Calculated properties

crystal & system & functional & remark & result \\
\hline
HfF4(100) & ligand transfer F* + HCOOH → HCOO* + HF, which hands HCOO to a top Hf atom (originally bonded to 6 F), 1.52 nm² cell & RPBE//r2SCAN+rVV10 & r2SCAN+rVV10 missed its lab check on barriers & energy barrier from the adsorbed state 1.31 eV; transition-state energy relative to the separated reactants 0.65 eV; reverse barrier from the adsorbed products 0.35 eV \\
hydrogen-passivated Si0.5Ge0.5(100)-2×1 surface with a single H bonded to every dimer atom & etch step (*GeH)(*Si)2Si(OH) + H2O(g) + H2O(g) → (*Si)2Si(OH)2 + *GeH2 + H2O(g) (H2O breaking the Si-Ge dimer bond, with a second H2O as the proton's relay), silicon atom with starting bonds of 1.66 Å to oxygen, 2.35 and 2.36 Å to silicon and 2.47 Å to germanium, losing the 2.47 Å bond, 1.22 nm² simulation cell & rev-vdW-DF2//r2SCAN+rVV10 & r2SCAN+rVV10 missed its lab check on barriers; one random arrangement of the alloy; the saddle may be that of another motion & activation energy E_a with respect to the adsorbed reactant state 0.92 eV; transition-state energy relative to the separated reactants 0.08 eV; reverse barrier from the adsorbed products 1.26 eV \\
Ge(111), with one H on each top Ge atom & etch step Cl2(g) → Cl (on a further Ge) + Cl (on a further Ge), with the surface's Ge-Ge and Ge-Ge parted, and Ge-H formed (the first reaction of Cl2 near the Ge-Ge back bond of (*Ge)GeCl3; once the site has reacted with 2 HCl), 1.25 nm² cell & rev-vdW-DF2//r2SCAN+rVV10 & r2SCAN+rVV10 missed its lab check on barriers; another bond may react more easily & activation energy E_a with respect to the adsorbed reactant state 0.33 eV; transition-state energy relative to the separated reactants -0.01 eV; E_a,rev 0.94 eV; overall energy barrier (largest rise from any state to a later one) 0.33 eV \\
bare Si(100), with buckled dimers (p(2×2)) & reaction Ti(NMe2)4 → Ti(NMe2)3* + NMe2* (dissociative adsorption), 1.18 nm² cell & RPBE//r2SCAN+rVV10 & r2SCAN+rVV10 missed its lab check on barriers; a lower path may exist; crowded by its periodic images & energy barrier measured from the adsorbed state 0.33 eV \\